Computed values

Mn4Fe11Ga5 [P4/m] by DFT (r2SCAN) => density 7.86 g/cm³, energy above competing phases 22 meV/atom, cohesive energy 4.03 eV/atom, states at Fermi level 0.57 per eV per atom
Ra2SrMoO6 [C2/m] by DFT (r2SCAN) => net moment 0.00 μB per atom
CaZnSi [Pnma] by LAK => energy of formation -0.42 eV per atom
Ti2NbAl [I4/mmm] by DFT (r2SCAN) => bulk modulus 134 GPa
Lu2FeO4 [I41/amd] by r2SCAN+U => largest atomic moment 3.45 μB, magnetisation 0.00 T, lead of parallel spins over the best other order -2 meV per magnetic atom
SrIBr [P-62m] by r2SCAN+rVV10 => density 4.93 g/cm³, energy above competing phases 15 meV/atom, cohesive energy 3.80 eV/atom
NiCoSe2 [P-3m1], non-spin-polarized by DFT (r2SCAN) => volume 14.8 Å³ per atom
TbLuCl6 [P-6] by vdW-DF-cx (remark: 4f moments left out) => net moment 0.00 μB per atom
HP-Bi2O3, compare: structure by DFT (PBEsol) => band gap in PBEsol 1.53 eV [measured: Bi2O3 (phase not stated): band gap = 2.8 eV (n-type)]
C3S2BrCl3 [P21/m] by r2SCAN+D4 => density 2.16 g/cm³
CaBiF7 [C2/c] by DFT (r2SCAN) => mean voltage with Li down to 1.5 V 3.91 V, capacity for Li down to 1.5 V 351 mAh/g, change of volume with Li down to 1.5 V 22 %
ordered Sr0.5Ca0.5FeO3 [R32] by DFT (r2SCAN) => density 5.10 g/cm³, energy above competing phases 16 meV/atom, cohesive energy 5.29 eV/atom, states at Fermi level 0.18 per eV per atom